With rev-vdW-DF2//r²SCAN+rVV10, we obtain for the reaction Zr(NMe2)4* → Zr vacancy + Zr(NMe2)4(g) at a top Zr atom (originally bonded to 6 F) on (1̄11) crystal plane of beta-phase ZrF₄, as a surface (simulation cell with a 1.80 nm² cross-section parallel to the surface) (remark: not checked against measurements; a state may be metastable) an etch product desorption energy of 2.25 eV. With HSE06-D3(BJ)//r²SCAN+rVV10, we obtain for the reaction Hf(NH3)2* + 4 F* → Hf vacancy + HfF4(NH3)2(g) at a top Hf atom (originally bonded to 6 F; already out on the surface, 6.3 Å from its lattice site) on fluorinated m-HfO₂(1̄11) with 18.3 F/nm² (surface: rebuilt, cell area: 1.31 nm²) (remark: not checked against measurements; the surface has many rebuilt forms, and lower ones may exist; the surface is metastable, as it has a lower form) an etch product desorption energy of 3.52 eV. Calculations on the reaction Co(Me2amd)2* + 2 H* (on O) → Co vacancy holding 2 H + Co(Me2amd)2(g) (Me2amd = N,N'-dimethylacetamidinate) at a top Co atom (originally bonded to 5 O) on clean CoO(100) (simulation cell with a 1.42 nm² cross-section parallel to the surface) with RPBE//r²SCAN+rVV10 (remark: not checked against measurements; a structure isn't fully relaxed; another spin state is close in energy; crowded by its periodic images; includes a rearrangement of the surface) yield an etch product desorption energy of 0.29 eV. With HSE06-D3(BJ)//r²SCAN+rVV10, we obtain for the reaction Cu(PMe3)2* + Cl* → Cu vacancy + CuCl(PMe3)2(g) at a top Cu atom (originally bonded to 3 Cl) on CuCl(110) (1.60 nm² cell) (remark: not checked against measurements; a state may be metastable; the whole slab distorted, so it may not be the real surface) an etch product desorption energy of 2.52 eV. With r²SCAN+rVV10, we obtain for the reaction Y(PMe3)* + 3 F* → Y vacancy + YF3(PMe3)(g) at a top Y atom (originally bonded to 3 O and 3 F) on surface-fluorinated bixbyite Y₂O₃(111) (F coverage: 3.1 atoms/nm²) (simulation cell with a 1.94 nm² cross-section parallel to the surface) (remark: not checked against measurements; a state may be metastable) an etch product desorption energy of 8.23 eV. Calculations on the reaction Hf(NH3)2* + 4 F* → Hf vacancy + HfF4(NH3)2(g) at a top Hf atom (originally bonded to 6 F) on amorphous HfOF₂ (a-HfOF₂) (simulation cell with a 1.39 nm² cross-section parallel to the surface) with rev-vdW-DF2//r²SCAN+rVV10 (remark: not checked against measurements; a state may be metastable; one site of one small amorphous model) yield an etch product desorption energy of 2.98 eV. Calculations on the reaction Hf(CNCH3)* + 4 Cl* → Hf vacancy + HfCl4(CNCH3)(g) at a top Hf atom (originally bonded to 4 O and 3 Cl) on chlorinated (1̄11) facet of m-HfO₂ carrying 9.2 Cl per square nanometre (simulation cell with a 1.31 nm² cross-section parallel to the surface) with rev-vdW-DF2//r²SCAN+rVV10 (remark: not checked against measurements; includes the strain of a crowded layer; may include a rearrangement of the surface) yield an etch product desorption energy of 1.72 eV. With RPBE//r²SCAN+rVV10, we obtain for the reaction Al(C2H5)3* → Al vacancy + Al(C2H5)3(g) at a top Al atom (originally bonded to 6 F) on α-AlF3(01-12) at its sixfold site (1.92 nm² cell) (remark: not checked against measurements; a state may be metastable) an etch product desorption energy of 0.75 eV. Calculations on the reaction Ga(HCOO)3* → Ga vacancy + Ga(HCOO)3(g) at a top Ga atom (originally bonded to 6 F) on GaF₃ (011̄2) facet at its site of sixfold coordination (simulation cell with a 2.01 nm² cross-section parallel to the surface) with r²SCAN+rVV10 (remark: not checked against measurements; a state may be metastable) yield an etch product desorption energy of 5.55 eV. With r²SCAN+rVV10, we obtain for the reaction Co(hfac)* + F* → Co vacancy + CoF(hfac)(g) at a top Co atom (originally bonded to 5 F) on (110) surface of CoF₂ (simulation cell with a 1.25 nm² cross-section parallel to the surface) (remark: not checked against measurements) an etch product desorption energy of 4.53 eV. With ωB97M-V//r²SCAN+rVV10, we obtain for the reaction Ag(Me2amd)* → Ag vacancy + Ag(Me2amd)(g) (Me2amd = N,N'-dimethylacetamidinate) at a top Ag atom (originally bonded to 4 Cl) on (100) surface of AgCl (simulation cell with a 1.81 nm² cross-section parallel to the surface) (remark: not checked against measurements; the whole slab distorted, so it may not be the real surface) an etch product desorption energy of 3.27 eV. With HSE06-D3(BJ)//r²SCAN+rVV10, we obtain for the reaction Cr(hfac)2* + F* → Cr vacancy + CrF(hfac)2(g) at a top Cr atom (originally bonded to 5 F) on CrF3(01-12) at its fivefold site (1.27 nm² cell) (remark: not checked against measurements; a state may be metastable; includes a rearrangement of the surface) an etch product desorption energy of 4.76 eV. Calculations on the reaction Pb(NH3)2* + 2 F* → Pb vacancy + PbF2(NH3)2(g) at a top Pb atom (originally bonded to 7 F) on (111) crystal plane of beta-phase PbF₂, as a surface (simulation cell with a 1.35 nm² cross-section parallel to the surface) with RPBE//r²SCAN+rVV10 (remark: not checked against measurements; a state may be metastable; the vacancy's form may be peculiar to r2SCAN+rVV10) yield an etch product desorption energy of 2.19 eV. With RPBE//r²SCAN+rVV10, we obtain for the reaction Ni(PF3)4* → Ni(PF3)4(g) at the added Ni atom (originally bonded to 3 Ni) on Ni(111) with an adatom (1.30 nm² cell) (remark: not checked against measurements; a state may be metastable) an etch product desorption energy of -0.53 eV. With rev-vdW-DF2//r²SCAN+rVV10, we obtain for the reaction Zn(OiPr)* + F* → Zn vacancy + ZnF(OiPr)(g) at a top Zn atom (originally bonded to 5 F) on ZnF2(110) (1.65 nm² cell) (remark: not checked against measurements) an etch product desorption energy of 3.65 eV. With ωB97M-V//r²SCAN+rVV10, we obtain for the reaction Ga(OiPr)3* + 3 H* (on O) → Ga vacancy holding 3 H + Ga(OiPr)3(g) at a top Ga atom (originally bonded to 3 O) on bare β-Ga2O3(010) (1.37 nm² cell) (remark: not checked against measurements; the surface is metastable, as it has a lower form) an etch product desorption energy of 5.05 eV.